{"compound": "scandium-doped tetragonal HfO2 (space group P42/nmc) with Sc on 6.25% of its cation sites and compensating vacancies on 1.56% of its O sites", "system": "clamped to the polar phase's (111) plane at +3% biaxial strain, in its own lowest orientation, one quasi-random Hf30Sc2O63 cell", "method": "HSE06 on r2SCAN+rVV10 geometries", "remark": "not checked against measurements; the tetragonal cell is distorted, and is tetragonal only on average", "HOMO offset relative to the polar Pca2_1 film, with levels aligned at the anions [eV]": 0.00, "conduction-band offset relative to the polar Pca21 film (anion-aligned) [eV]": 0.38}
{"compound": "Sn-doped antipolar orthorhombic Pbca Hf0.5Zr0.5O2 with 6.25% of the cation sites occupied by Sn", "system": "clamped to the polar phase's (111) plane at 0% biaxial strain, in its own lowest orientation, one quasi-random Hf15Zr15Sn2O64 cell", "method": "HSE06 on r2SCAN+rVV10 geometries", "remark": "not checked against measurements", "HOMO offset relative to the polar Pca2_1 film, with levels aligned at the anions [eV]": -0.11, "conduction-band offset relative to the polar Pca21 film (anion-aligned) [eV]": -0.10}
{"compound": "zinc-doped tetragonal ZrO2 (space group P42/nmc) with Zn on 3.12% of its cation sites and compensating vacancies on 1.56% of its O sites", "system": "clamped to the polar phase's (001) plane at 0% biaxial strain, in its own lowest orientation, one quasi-random Zr31ZnO63 cell", "method": "HSE06 on r2SCAN+rVV10 geometries", "remark": "not checked against measurements", "HOMO offset relative to the polar Pca2_1 film, with levels aligned at the anions [eV]": -0.20, "conduction-band offset relative to the polar Pca21 film (anion-aligned) [eV]": 0.30}
{"compound": "antipolar orthorhombic (Pbca) HfO2 with Ce on 12.5% of the cation sites", "system": "clamped to the polar phase's (111) plane at 0% biaxial strain, in its own lowest orientation, one quasi-random Hf28Ce4O64 cell", "method": "HSE06 on r2SCAN+rVV10 geometries", "remark": "not checked against measurements", "HOMO offset relative to the polar Pca2_1 film, with levels aligned at the anions [eV]": -0.10, "conduction-band offset relative to the polar Pca21 film (anion-aligned) [eV]": -0.01}
{"compound": "orthorhombic antipolar ZrO2 (space group No. 61, Pbca) containing beryllium on 3.12% of its cation sites and charge-balancing oxygen vacancies on 1.56% of its O sites", "system": "clamped to the polar phase's (001) plane at 0% biaxial strain, in its own lowest orientation, one quasi-random Zr31BeO63 cell", "method": "HSE06 on r2SCAN+rVV10 geometries", "remark": "not checked against measurements", "HOMO offset relative to the polar Pca2_1 film, with levels aligned at the anions [eV]": -0.03, "conduction-band offset relative to the polar Pca21 film (anion-aligned) [eV]": 0.12}
{"compound": "monoclinic (P21/c) Hf0.5Zr0.5O2 with Y on 6.25% of the cation sites and Ta on 6.25% of the cation sites", "system": "clamped to the polar phase's (001) plane at 0% biaxial strain, in its own lowest orientation, one quasi-random Hf14Zr14Y2Ta2O64 cell", "method": "HSE06 on r2SCAN+rVV10 geometries", "remark": "not checked against measurements", "HOMO offset relative to the polar Pca2_1 film, with levels aligned at the anions [eV]": -0.06, "conduction-band offset relative to the polar Pca21 film (anion-aligned) [eV]": -0.17}
{"compound": "tetragonal ZrO2:Sn (P42/nmc, Sn at 6.25% of cations)", "system": "clamped to the polar phase's (111) plane at +2% biaxial strain, in its own lowest orientation, one quasi-random Zr30Sn2O64 cell", "method": "HSE06 on r2SCAN+rVV10 geometries", "remark": "not checked against measurements; the tetragonal cell is distorted, and is tetragonal only on average", "HOMO offset relative to the polar Pca2_1 film, with levels aligned at the anions [eV]": -0.12, "conduction-band offset relative to the polar Pca21 film (anion-aligned) [eV]": 0.25}
{"compound": "La,Ta co-doped antipolar orthorhombic Pbca ZrO2 with 6.25% La and 6.25% Ta on the cation sites", "system": "clamped to the polar phase's (001) plane at -2% biaxial strain, in its own lowest orientation, one quasi-random Zr28La2Ta2O64 cell", "method": "HSE06 on r2SCAN+rVV10 geometries", "remark": "not checked against measurements", "HOMO offset relative to the polar Pca2_1 film, with levels aligned at the anions [eV]": -0.08, "conduction-band offset relative to the polar Pca21 film (anion-aligned) [eV]": -0.22}
{"compound": "tetragonal (P42/nmc) HfO2", "system": "clamped to the polar phase's (101) plane at +3% biaxial strain, in its own lowest orientation", "method": "HSE06 on r2SCAN+rVV10 geometries", "remark": "not checked against measurements; the tetragonal cell is distorted, and is tetragonal only on average", "HOMO offset relative to the polar Pca2_1 film, with levels aligned at the anions [eV]": -0.24, "conduction-band offset relative to the polar Pca21 film (anion-aligned) [eV]": 0.24}
{"compound": "Ce-doped polar orthorhombic ZrO2 (Pca2₁) with Ce on 12.5% of cation sites", "system": "clamped to the polar phase's (001) plane at +2% biaxial strain, in its own lowest orientation, one quasi-random Zr28Ce4O64 cell", "method": "HSE06 on r2SCAN+rVV10 geometries", "remark": "not checked against measurements", "HOMO offset relative to the polar Pca2_1 film, with levels aligned at the anions [eV]": -0.01, "conduction-band offset relative to the polar Pca21 film (anion-aligned) [eV]": 0.05}
{"compound": "HfO2 with the monoclinic P21/c structure and 6.25% cationic substitution by Ti", "system": "clamped to the polar phase's (001) plane at +2% biaxial strain, in its own lowest orientation, one quasi-random Hf30Ti2O64 cell", "method": "HSE06 on r2SCAN+rVV10 geometries", "remark": "not checked against measurements", "HOMO offset relative to the polar Pca2_1 film, with levels aligned at the anions [eV]": 0.11, "conduction-band offset relative to the polar Pca21 film (anion-aligned) [eV]": 0.02}
{"compound": "polar orthorhombic (Pca21) Hf0.5Zr0.5O2 with Be on 3.12% of the cation sites and compensating vacancies on 1.56% of the O sites", "system": "clamped to the polar phase's (111) plane at +2% biaxial strain, in its own lowest orientation, one quasi-random Zr16Hf15BeO63 cell", "method": "HSE06 on r2SCAN+rVV10 geometries", "remark": "not checked against measurements", "HOMO offset relative to the polar Pca2_1 film, with levels aligned at the anions [eV]": 0.00, "conduction-band offset relative to the polar Pca21 film (anion-aligned) [eV]": 0.00}